Crystal	Symmetry	Theory	Remark	Formation energy referenced to the I4/mmm phases of VPt$_{3}$ and VFe$_{3}$ [meV per atom]
Pt$_{3}$Fe$_{3}$V$_{2}$	C222	GGA-PBEsol	doubtful: the cell and its end members may not have kept one structure	-101.4